DFT results

According to r2SCAN, N<sub>4</sub>TaTi<sub>2</sub>Zr (P2/m) has a field gradient Vzz (Zr) of -1.16 ×10²¹ V/m², a field gradient's asymmetry (Zr) of 0.22, a quadrupole coupling size (Zr) of 4.92 MHz, a highest NQR line (Zr) of 1.46 MHz, a field gradient Vzz (Ta) of -2.18 ×10²¹ V/m² and a field gradient's asymmetry (Ta) of 0.88. At the r2SCAN+rVV10 level, C<sub>16</sub>H<sub>14</sub>Br<sub>2</sub>N<sub>2</sub> (P2<sub>1</sub>/c) shows an electron density of states mass of 12 m_e, an effective density of conduction states at 300 K of 1.1e+21 per cm³, a distance to the next conduction band of 0.00 eV, a hole mass of 2.6 m_e, a hole density of states mass of 2.7 m_e and an effective density of valence states at 300 K of 1.1e+20 per cm³. According to r2SCAN+U, CaO<sub>6</sub>PuTi<sub>2</sub> (Pc) has a largest spin moment within a sphere of 4.38 μB and a best other order less best altermagnet of -6.2 meV per magnetic atom. According to r2SCAN, B2 FeSi has a mean Bader charge (Fe) of -0.55 e and a mean Bader charge (Si) of 0.55 e. At the r2SCAN shifted to the HSE06 gap level, Nb<sub>3</sub>O<sub>24</sub>P<sub>6</sub>Te (R3) shows a refractive index at 589 nm (across c) of 1.75 and a refractive index at 589 nm (along c) of 1.43. According to r2SCAN+U+rVV10, Cl<sub>8</sub>K<sub>2</sub>Mn<sub>3</sub> (R-3m) has a hole mass (in the ab plane) of 2.4 m_e and a hole mass (along c) of 42 m_e. According to r2SCAN, Mn<sub>8</sub>Mo<sub>3</sub>Nb (P3m1) has a volume of 13.9 Å³/atom. At the r2SCAN level, SrLa2Sc2O7 (I4/mmm) shows an electron effective mass of 1.10 m_e.